Simulation summary

N2Sc3 (R-3m, no. 166); SCAN; average DOS within approximately ±0.2 eV of the Fermi level: 0.568 states/eV per atom
Al4PtRh3 (Pmmm, no. 47); DFT-PBEsol; average DOS within approximately ±0.2 eV of the Fermi level: 0.257 states/eV per atom; VRH shear modulus G: 99.37 GPa; polycrystalline Young's modulus (Hill): 257.4 GPa; Voigt-Reuss-Hill Poisson ratio ν_VRH: 0.295; polycrystalline longitudinal sound velocity: 6.019 km/s; isotropic aggregate VS: 3.244 km/s
HfPtZn2 (F-43m, no. 216); hybrid DFT (HSE06); average DOS within approximately ±0.2 eV of the Fermi level: 0.317 states/eV per atom; Fermi velocity averaged over the Fermi surface: 5.052 10⁵ m/s; VRH shear modulus G: 31.02 GPa; polycrystalline Young's modulus (Hill): 87.00 GPa; C11: 159.7 GPa; C12: 142.6 GPa
TiMoSSe3 (P3m1), +0.8% biaxial strain in the (0001) plane; GFN1-xTB (tight binding) (remark: doubtful: it relaxed to a cell whose proportions differ from the given one's by over 8%); average DOS within approximately ±0.2 eV of the Fermi level: 0.653 states/eV per atom; strain energy per atom: 1.283 meV atom⁻¹; ⟨σ∥⟩ (tension positive): 1.158 GPa
ordered In0.5Ga0.5P0.5Sb0.5 (P2_1/m, no. 11), constrained to the InAlPSb lattice; DFT (r2SCAN); average DOS within approximately ±0.2 eV of the Fermi level: 0.328 states/eV per atom
Hf2Zr2CN3 (P-3m1); OFR2; average DOS within approximately ±0.2 eV of the Fermi level: 0.262 states/eV per atom
Hf2NbSe2Te4 (P3m1), +1.5% uniaxial strain along [11-20]; rVV10; average DOS within approximately ±0.2 eV of the Fermi level: 0.431 states/eV per atom; strain energy per atom: 1.396 meV atom⁻¹; longitudinal stress in uniaxial tension (+) or compression (−): 1.046 GPa
ordered Zr0.5Ti0.5NiGe2 (P4mm, no. 99); rev-vdW-DF2; average DOS within approximately ±0.2 eV of the Fermi level: 0.702 states/eV per atom
Au4BaPt (Cmmm, no. 65), at 2 GPa; LAK; average DOS within approximately ±0.2 eV of the Fermi level: 0.272 states/eV per atom
tetrapalladium sulfide (P-42_1c, no. 114), +2% axial strain along [110] at fixed cross-section; DFT (LDA); average DOS within approximately ±0.2 eV of the Fermi level: 0.557 states/eV per atom
CaCu2P2 (I4/mmm); DFT (LDA); average DOS within approximately ±0.2 eV of the Fermi level: 0.330 states/eV per atom
C2N3Nb2W3 (P-6m2, no. 187); WC; average DOS within approximately ±0.2 eV of the Fermi level: 0.260 states/eV per atom
AlMg2Ru (P6_3/mmc, no. 194); rSCAN; average DOS within approximately ±0.2 eV of the Fermi level: 0.445 states/eV per atom
Al2Ru3Sn (P-3m1, no. 164); DFT (LDA); average DOS within approximately ±0.2 eV of the Fermi level: 0.629 states/eV per atom
As2GaIn2Sb (P3m1, no. 156), under uniaxial strain of +0.8% in the [0001] direction; hybrid DFT (HSE06); average DOS within approximately ±0.2 eV of the Fermi level: 0.037 states/eV per atom
ordered Zr0.5Ti0.5Se2 (P2/m, no. 10), under uniaxial strain of -2% in the [010] direction; r2SCAN+D3(BJ); average DOS within approximately ±0.2 eV of the Fermi level: 0.108 states/eV per atom; strain energy per atom: 3.417 meV atom⁻¹; longitudinal stress in uniaxial tension (+) or compression (−): -2.265 GPa
Hf2Se3TaTe3 (P3m1, no. 156), (0001) plane strained biaxially by -3%; r2SCAN+D3(BJ); average DOS within approximately ±0.2 eV of the Fermi level: 0.404 states/eV per atom; strain energy per atom: 19.61 meV atom⁻¹; ⟨σ∥⟩ (tension positive): -4.080 GPa
niobium subcarbide (P-3m1, no. 164), under uniaxial strain of -3.6% in the [0001] direction; MS1; average DOS within approximately ±0.2 eV of the Fermi level: 0.464 states/eV per atom; Fermi velocity averaged over the Fermi surface: 3.339 10⁵ m/s; strain energy per atom: 23.54 meV atom⁻¹; longitudinal stress in uniaxial tension (+) or compression (−): -14.51 GPa
Au3Si (P6_3/mmc, no. 194); DFT (r2SCAN); average DOS within approximately ±0.2 eV of the Fermi level: 0.263 states/eV per atom
Hf2RhZr (P4/mmm, no. 123), under uniaxial strain of -1.6% in the [110] direction; DFT (r2SCAN); average DOS within approximately ±0.2 eV of the Fermi level: 0.863 states/eV per atom; Fermi velocity averaged over the Fermi surface: 3.594 10⁵ m/s; strain energy per atom: 2.072 meV atom⁻¹; longitudinal stress in uniaxial tension (+) or compression (−): -2.090 GPa
ordered Ge0.5Si2.5C (Amm2, no. 38), at 1.5 GPa; DFT (r2SCAN); average DOS within approximately ±0.2 eV of the Fermi level: 0.068 states/eV per atom
LaAuZnGa2 (I-4m2), on the lattice of LaCuZnGa2; DFT-PBEsol; average DOS within approximately ±0.2 eV of the Fermi level: 0.342 states/eV per atom; direction-averaged Drude plasma frequency: 5.593 eV; basal-plane Drude plasma energy ħω_p: 5.351 eV; ħω_p,c: 6.049 eV; directionally averaged resistivity–mean free path product: 13.22 10⁻¹⁶ Ω m²; basal-plane resistivity scaling figure of merit (ρ0λ): 14.61 10⁻¹⁶ Ω m²
MgLaAg2 (R-3m); DFT (LDA); average DOS within approximately ±0.2 eV of the Fermi level: 0.742 states/eV per atom; Fermi velocity averaged over the Fermi surface: 4.709 10⁵ m/s
ordered Ta0.5Nb0.5As0.5P0.5 (Pmm2, no. 25); HSE12s; average DOS within approximately ±0.2 eV of the Fermi level: 0.086 states/eV per atom